Formula & Symmetry & Method & Calculated VBM–CBM gap [eV] \\
\hline
HfZrCl$_8$ & No. 3 & DFT (LDA) & 3.48 \\